Simulation summary

## Sb2Se2Te (R3m), chlorine on the selenium site (ClSe) (6-fold site), site fraction 1/14
HSE06+D3(BJ) results
remark: doubtful: it includes the strain energy of another functional's geometry
energy of substitution: 0.15 eV

## PbSb2O6-type calcium metaantimonate
HSE06 results
m_h* (harmonic average over directions): 3.410 m_0

## Pd2Cu3Ga8 (Cmmm), zinc on the gallium site (ZnGa) (next to 4 Cu, 4 Ga and 2 Pd), site fraction 1/16
HSE06 results
energy of substitution: 0.03 eV

## D03-ordered triiron aluminide, beryllium on the iron site (BeFe) (next to 4 Al and 4 Fe), site fraction 1/24
r2SCAN results
remark: doubtful
energy of substitution: -0.07 eV

## AgCuZn2 (100) surface (I-4m2), thickness t = 9.3 Å
PBEsol results
remark: doubtful
DOS within ~0.2 eV of E_F: 0.324 states/eV per atom

## MgPd3Cu2 (P-3m1)
r2SCAN-L results
DOS within ~0.2 eV of E_F: 0.209 states/eV per atom

## BiTaO4 (bismuth tantalate) (Pnc2), neutral bismuth-on-tantalum antisite defect (BiTa), relative to the pure elements, supercell of 24 atoms
SevenNet-0+D3(BJ) (machine-learned potential) results
formation energy E_f: 7.12 eV

## Ag3SO4F (P-43m)
PBEsol results
theoretical widest DOS gap near the Fermi level E_F: 0.581 eV
theoretical HOMO-LUMO energy gap ΔE_HL: 0.581 eV

## Pd5Au4Ag2 (P-1)
SevenNet-l3i5 (machine-learned potential) results
remark: without LO-TO splitting
highest-frequency Γ mode without LO–TO splitting: 152 cm^-1

## ThCo2P2 (P4/nmm)
PBEsol results
atomic volume: 14.3 Å³/atom

## GeS2 (I-42d), Na substituting for Ge, 1 in 10
r2SCAN results
net spin magnetization integrated over the cell: 0.999 μ_B
maximum atom-resolved spin moment: 0.331 μ_B

## CeMnNi4 (F-43m), samarium on the cerium site (SmCe), site fraction 1/4
PBEsol results
DOS within ~0.4 eV of E_F: 1.257 states/eV per atom
maximum atom-resolved spin moment: 5.270 μ_B